Co$_{21}$Sn$_{2}$B$_{6}$ (Fm-3m, No. 225) | PBEsol | bulk modulus 242 GPa
PtSnSi (P4/nmm, No. 129) | r2SCAN+rVV10 | volume per atom 19 Å3/atom
Ca2SBr2 (P-3m1) | r2SCAN | net magnetic moment μ 0.0 μB per atom
Ca$_{3}$Al$_{2}$P$_{4}$ (C2/c, No. 15) | r2SCAN | E$_{f}$ -1.2 eV/atom
V$_{3}$P (P4$_{2}$/n, No. 86), (210) slab | r2SCAN | E$_{vac}$ − E$_{F}$ 3.9 eV
Ti$_{4}$Cr$_{2}$Ge$_{5}$ (Ibam, No. 72), (011) slab, NSP calculation | PBEsol | E$_{vac}$ − E$_{F}$ 4.3 eV
cyclododecasulfur (sulfur), scheme: MBD, parts: molecules | HSE06+TS (on r2SCAN+rVV10's structures) | HSE06+TS lattice energy 91.8 kJ/mol
Nb$_{4}$GaC$_{2}$ (Cmcm, No. 63), (130) slab | r2SCAN | E$_{vac}$ − E$_{F}$ 4.3 eV